Q: What does HSE06 give for a Mn-for-Ga substitution paired with Li in an interstitial position in wurtzite GaN (P6₃mc) (charge +1, spin 2, about C1 symmetry, nucleus: Ga with 4 N at 1.93 to 1.96 Å, 3.01 Å from the atom with the most spin)?
A: The Voronoi spin population of the atom is 0.008 electrons, the integrated s spin density inside the atomic PAW sphere is 0.003 electrons, the site-projected net spin of p character (PAW sphere) is 0.004 electrons and the atomic d spin population ρ_d (PAW sphere) is 0.002 electrons.

Q: What does PBEsol on HSE06 geometries give for an Os-for-Zr substitution in m-ZrO₂ (charge +3, spin 1/2, about C1 symmetry, nucleus: Zr with 7 O at 2.04 to 2.30 Å, 3.48 Å from the atom with the most spin)?
A: The Voronoi spin population of the atom is 0.007 electrons.

Q: What does HSE06 give for Os on Si's site in 4H-SiC (P63mc) (4H polytype, charge +1, spin 1/2, on the quasi-cubic site of Si, about Cs symmetry, nucleus: Si with 4 C at 1.88 to 1.90 Å, 3.15 Å from the atom with the most spin)?
A: The Voronoi spin population of the atom is 0.000 electrons.

Q: What does HSE06 give for a W-for-Hf substitution paired with the Hf vacancy in ZrHfO₄ (Pc) (polar orthorhombic phase, Hf and Zr in alternate (001) planes, charge -1, spin 1/2, about C1 symmetry, nucleus: Hf with 7 O at 2.02 to 2.26 Å, 2.12 Å from the atom with the most spin) (remark: this charge is never the stable one)?
A: The Voronoi spin population of the atom is -0.012 electrons, the integrated s spin density inside the atomic PAW sphere is -0.001 electrons and the atomic d spin population ρ_d (PAW sphere) is -0.012 electrons.

Q: What does PBEsol on HSE06 geometries give for an Y-for-Hf substitution paired with Li in an interstitial position in baddeleyite-type HfO₂ (charge +1, spin 1/2, about C1 symmetry, nucleus: Hf with 7 O at 2.03 to 2.23 Å, 2.23 Å from the atom with the most spin) (remark: a lower, rearranged state exists)?
A: The Voronoi spin population of the atom is -0.008 electrons.

Q: What does HSE06 give for substitutional Y in diamond-cubic Ge (at the measured lattice, charge 0, spin 1/2, about C3v symmetry, nucleus: Ge with 3 Ge at 2.51 to 2.52 Å and 1 Y at 3.58 Å, with the most spin) (remark: this charge is never the stable one; probably depends on the cell's size; sensitive to the k-mesh)?
A: The Voronoi spin population of the atom is 0.178 electrons, the integrated s spin density inside the atomic PAW sphere is 0.059 electrons, the site-projected net spin of p character (PAW sphere) is 0.069 electrons and the atomic d spin population ρ_d (PAW sphere) is -0.001 electrons.

Q: What does r2SCAN on HSE06 geometries give for Ta in an interstitial position in cubic GaAs (charge +1, spin 1, about C3v symmetry, nucleus: Ga with 4 As at 2.39 to 2.61 Å and 1 Ta at 2.52 Å, 2.52 Å from the atom with the most spin)?
A: The Voronoi spin population of the atom is 0.002 electrons.

Task: estimate the r2SCAN on HSE06 geometries result for an O-for-P substitution paired with an O-for-P substitution in zinc-blende InP (F-43m) (charge +1, spin 1/2, about Cs symmetry, nucleus: P with 4 In at 2.55 to 2.62 Å, 2.62 Å from the atom with the most spin, mean of 2 alike) (remark: this charge is never the stable one).
Answer: Voronoi spin population of the atom 0.111 electrons

Task: estimate the DD-PBE0 on HSE06 geometries result for a Ca-for-Al substitution paired with a Si-for-Al substitution in alpha-Al₂O₃ (R-3c) (charge +1, spin 1/2, about C1 symmetry, nucleus: Si with 6 O at 1.80 to 1.84 Å, part of the defect, 5.28 Å from the atom with the most spin).
Answer: Voronoi spin population of the atom 0.000 electrons

Task: estimate the HSE06 result for a P-for-Si substitution paired with a Ti-for-Hf substitution in HfSiO₄ (I4₁/amd) (charge -3, spin 1, about C1 symmetry, nucleus: Hf with 8 O at 2.11 to 2.35 Å, 3.55 Å from the atom with the most spin).
Answer: Voronoi spin population of the atom 0.005 electrons and atomic d spin population ρ_d (PAW sphere) 0.004 electrons

Task: estimate the DD-PBE0 on HSE06 geometries result for Sc on Al's site next to Ti on Al's site in wurtzite AlN (P63mc) (charge 0, spin 1/2, about Cs symmetry, nucleus: Ti with 4 N at 1.96 to 2.04 Å, part of the defect and with the most spin).
Answer: Voronoi spin population of the atom 0.831 electrons

Task: estimate the DD-PBE0 on HSE06 geometries result for a Ge-for-Y substitution paired with a Hf-for-Y substitution in cubic Y₂O₃ (charge -1, spin 1/2, on the Y site with 6 O at a mean 2.28 Å and the Y site with 6 O at a mean 2.28 Å, about C1 symmetry, nucleus: Hf with 6 O at 1.97 to 2.22 Å, part of the defect, 3.86 Å from the atom with the most spin).
Answer: Voronoi spin population of the atom -0.001 electrons